crystal  symmetry  system  functional  remark  result
GeSi₅N₈  I-4  v_{Si} (q = 0) (site 1 of 2), 28-atom supercell  DFT-HSE06  -  average outward displacement of the defect's nearest neighbors 0.124 Å; displacement d_max of the most displaced host atom 0.190 Å
B8 AlAs  -  S_{As}, S doping level: 5.56%  DFT-r2SCAN  -  unit-cell parameter a 3.741 Å; c 5.935 Å; average nearest-neighbor distance at the 6-coordinate dopant site 2.646 Å; volumetric strain based on volume per atom -0.466 %
Nb5Si3  Fmmm  -  DFT-r2SCAN  -  near-Fermi-level density of states (DOS, window half-width ≈ 0.4 eV) 0.385 states/eV per atom
Cr₂GaC  R-3m  (11-20) surface, 5.7 Å thick  SevenNet-0 (machine-learned potential)  -  surface energy 2.51 J/m²
La₂Zn₇Ga  P-4m2  v_{Zn} (q = 0) (site 2 of 5), 30-atom supercell  DFT-r2SCAN  -  near-Fermi-level density of states (DOS, window half-width ≈ 0.4 eV) 0.552 states/eV per atom
Ga₄BNP₄  Cm  v_{P} (q = 0) (site 1 of 4), 30-atom supercell  DFT-PBEsol  -  net spin magnetic moment per cell 0.993 μ_B; largest on-site spin moment 0.152 μ_B
Hf₂ZrIrN  Cmcm  -  DFT-PBEsol  -  formation energy from the elements -1.23 eV/atom
BaAg₂Te₂  Pnma  (010) surface, 9.2 Å thick  HISS  -  conduction band minimum below the vacuum level 2.77 eV
Zr8N3O2  C2/m  (110) surface, 16.5 Å film  HISS  -  work function Φ 3.02 eV
Ta3Nb4N7  P3m1  -  DFT-r2SCAN  -  unit-cell parameter a 2.946 Å; c 20.16 Å
YMoN₃  P2₁/m  -  TM  -  hole effective mass m_h* harmonically averaged over directions 0.738 m₀
ZrCuGa  F-43m  neutral Zr-on-Ga antisite, 48-atom cell, from the pure elements  PET-MAD-S 1.6 (machine-learned potential)  -  E_f 3.03 eV
YbAl2Ge2  P-3m1  neutral Al interstitial, 30-atom cell, from the pure elements  PET-OMat-S (machine-learned potential)  doubtful: it relaxed to a cell whose proportions differ from the given one's by over 8%  E_f 1.32 eV
Y₃Cu₉ZnGa₅  C2/c  two widely spaced dopants  BEEF-vdW  doubtful: it includes the strain energy of another functional's geometry  pairwise interaction energy ΔE_int (positive = repulsive) 0.015 eV
Sc6IrCo5  Cmmm  (010) surface, 6.6 Å film  DFT-r2SCAN  -  calculated bandgap 0.00 eV
NbNi₂Al  P4/mmm  -  DFT (LDA)  -  near-Fermi-level density of states (DOS, window half-width ≈ 0.2 eV) 0.697 states/eV per atom; mean Fermi speed 4.256 10⁵ m/s